DFT results

Compound  Symmetry  Theory  Volume-normalized absorption cross section of a small nanosphere in water (400–700 nm) [μm²/μm³]  Volume-normalized absorption cross section of a small nanosphere in water (700–1350 nm) [μm²/μm³]
CoGaGe  F-43m  r2SCAN meta-GGA  16  6.8
La2PdPt3Si4  P-4m2  r2SCAN meta-GGA  20  7.7
Rh4SnAs3  #6  r2SCAN meta-GGA  12  4.0
EuNiH3  #221  r2SCAN meta-GGA  20  21
Hf3Ni2Si3  #63  r2SCAN meta-GGA  14  5.4
rock-salt holmium monotelluride  #225  r2SCAN+rVV10  33  12
In4As3S  #121  r2SCAN+rVV10  4.5  14
CaYAg6  C2/m  r2SCAN meta-GGA  34  4.8
PdIn6  #123  r2SCAN meta-GGA  6.6  1.3
ZrPdPt2  #123  r2SCAN meta-GGA  6.5  1.3
AgTe2Se3  Immm  r2SCAN+rVV10  9.9  3.5
BaAu2Al3  #63  r2SCAN meta-GGA  13  3.5